{"formula": "(210) ZrMnSi surface", "sg": "Pnma", "xc": "r²SCAN", "NH3 adsorption energy ΔE_ads in the molecular state from r2SCAN [eV]": -1.23}